Computed values

According to DFT-HSE06, an O vacancy with 2 Y in place of 2 Hf beside it near the interface of monoclinic HfO2(001) on amorphous SiO2 (0.2 Å into the monoclinic HfO2 from interface 1) (remark: one site in one model; the defect moves or rebonds away from this site; this method missed its lab check) has an A_iso(17O) of the atom with the highest spin population, q = +1 of -40.9 MHz.